Calculated properties

Ag5Au2 in I4/mmm
functional: EAM (force field)
elastic modulus C44: 46.18 GPa
Poisson's ratio (Voigt–Reuss–Hill average): 0.375
polycrystalline P-wave velocity: 3.415 km/s
shear sound speed (polycrystalline): 1.526 km/s
θD^el: 199.3 K

Al2BP2As in I-4m2
functional: PET-OMat-S (machine-learned potential)
elastic modulus C44: 59.60 GPa
Poisson's ratio (Voigt–Reuss–Hill average): 0.262
empirically predicted hardness HV: 7.917 GPa
polycrystalline P-wave velocity: 7.309 km/s
shear sound speed (polycrystalline): 4.152 km/s
θD^el: 521.0 K

Y3Au2Ag3 in P-62m
functional: SevenNet-l3i5 (machine-learned potential)
elastic modulus C44: 31.80 GPa
Poisson's ratio (Voigt–Reuss–Hill average): 0.346
polycrystalline P-wave velocity: 3.509 km/s
shear sound speed (polycrystalline): 1.700 km/s
θD^el: 199.3 K

Sc3Tl in Pm-3m
functional: r2SCAN
elastic modulus C44: 33.38 GPa
Poisson's ratio (Voigt–Reuss–Hill average): 0.317
polycrystalline P-wave velocity: 4.055 km/s
shear sound speed (polycrystalline): 2.098 km/s
θD^el: 245.4 K

MgSc2SnO6 in R3
functional: rigid-ion Morse (force field)
elastic modulus C44: 88.85 GPa
Poisson's ratio (Voigt–Reuss–Hill average): 0.289
polycrystalline P-wave velocity: 7.919 km/s
shear sound speed (polycrystalline): 4.310 km/s
θD^el: 632.5 K

LiLuPtGe in F-43m
functional: PBEsol
elastic modulus C44: 68.31 GPa
Poisson's ratio (Voigt–Reuss–Hill average): 0.317
polycrystalline P-wave velocity: 3.941 km/s
shear sound speed (polycrystalline): 2.038 km/s
θD^el: 268.5 K

Mn3Fe7Ni2Pd2 in P4mm
functional: SevenNet-l3i5 (machine-learned potential)
elastic modulus C44: 100.2 GPa
Poisson's ratio (Voigt–Reuss–Hill average): 0.341
polycrystalline P-wave velocity: 5.444 km/s
shear sound speed (polycrystalline): 2.675 km/s
θD^el: 393.8 K

LaTi2B2 in I4/mmm
functional: MACE-MPA-0 (machine-learned potential)
elastic modulus C44: 23.29 GPa
Poisson's ratio (Voigt–Reuss–Hill average): 0.282
polycrystalline P-wave velocity: 4.373 km/s
shear sound speed (polycrystalline): 2.411 km/s
θD^el: 311.7 K

Li3ErBi2 in P-3m1
functional: SevenNet-0 (machine-learned potential)
elastic modulus C44: 16.73 GPa
Poisson's ratio (Voigt–Reuss–Hill average): 0.329
polycrystalline P-wave velocity: 2.960 km/s
shear sound speed (polycrystalline): 1.495 km/s
θD^el: 176.3 K

Nb5Ni2 in I4/mmm, at the lattice parameters of Nb5Pd2
functional: MACE-MPA-0 (machine-learned potential)
elastic modulus C44: 29.17 GPa
Poisson's ratio (Voigt–Reuss–Hill average): 0.350
polycrystalline P-wave velocity: 4.719 km/s
shear sound speed (polycrystalline): 2.266 km/s
θD^el: 293.3 K

MnFe3Ga4 in P4/mmm
functional: PET-OMat-S (machine-learned potential)
elastic modulus C44: 86.32 GPa
Poisson's ratio (Voigt–Reuss–Hill average): 0.353
polycrystalline P-wave velocity: 4.940 km/s
shear sound speed (polycrystalline): 2.356 km/s
θD^el: 340.5 K

Ta2Si5C7 in R3m
functional: PET-OMat-S (machine-learned potential)
elastic modulus C44: 59.23 GPa
Poisson's ratio (Voigt–Reuss–Hill average): 0.280
polycrystalline P-wave velocity: 7.403 km/s
shear sound speed (polycrystalline): 4.093 km/s
θD^el: 600.2 K